Calculated properties

crystal; space group; system; method; remark; result
YRu₄Si₆; I-42m; -; MS-B86bl; -; mean density of states in a window of roughly ±0.4 eV centred on E_F 0.372 states/eV per atom
Sc3Au4; I4/mmm; on the lattice of Sc3Cu4; r²SCAN; -; "mean density of states in a window of roughly ±0.2 eV centred on E_F 0.940 states/eV per atom; Voigt–Reuss–Hill shear modulus 63.14 GPa; VRH-averaged elastic modulus E 168.0 GPa; elastic tensor component C33 217.8 GPa; elastic tensor component C44 101.3 GPa; ν_VRH 0.331"
NbGe; Immm; -1.5% uniaxial deformation along [100]; PET-MAD-S 1.6 (machine-learned potential); -; "strain energy 0.960 meV per atom; uniaxial stress σ (positive in tension) -1.107 GPa"
Mg2Ti2Ir2InAl; P-4m2; -0.5% biaxial strain in the (001) plane; MVS; -; "strong optical absorption onset E_onset at 10 μm⁻¹ 1.611 eV; reflectance (589 nm) 57.10 %; refractive index at 589 nm 5.801; Im(ñ) at 589 nm 2.799; refractive index at 193 nm 1.524; Im(ñ) at 193 nm 2.352"
In2CS; I-42d; +1.5% uniaxial strain along [110]; r²SCAN; -; effective mass of electrons 0.09 m₀
YSc2Pb4; Immm; -; LDA; -; mean density of states in a window of roughly ±0.2 eV centred on E_F 0.580 states/eV per atom
Co₄NiCu₃; R-3m; (10-10)-plane biaxial strain: +0.5%; EAM (force field); -; "strain energy 0.461 meV per atom; average in-plane stress (tensile positive) 1.296 GPa"
Sc5Ag4Cd; P4/mmm; -; MACE-MPA-0 (machine-learned potential); -; lowest optical phonon frequency at Γ (imaginary shown as negative) 48.80 cm-1
MnCu5; Cmmm; -; GGA-PBEsol; without LO-TO splitting; highest phonon wavenumber at q = 0 (without LO–TO splitting) 261 cm-1
NbPt₃S₃Se₅; P3m1; -; optB86b-vdW; -; mean density of states in a window of roughly ±0.4 eV centred on E_F 0.316 states/eV per atom
CaBrCl; Cmmm; -; GGA-PBEsol; -; atomic volume 30.2 Å^3/atom
YCoAlGa; Cmc2₁; -; LDA; -; calculated energy gap 0.00 eV
V₂TaNbO₈; Cmm2; ferromagnetic; LDA; doubtful: it includes the strain energy of another functional's geometry; E_form -2.88 eV atom⁻¹
ZrIrAs; P-43m; -; HSE; doubtful: it includes the strain energy of another functional's geometry; E_form -0.70 eV atom⁻¹
SrRhHgGa₂; P4/mmm; -; r²SCAN; -; atomic volume 23.9 Å^3/atom
YZr₃N₄; P6₃/mmc; -; r²SCAN+SOC; -; E_form -1.94 eV atom⁻¹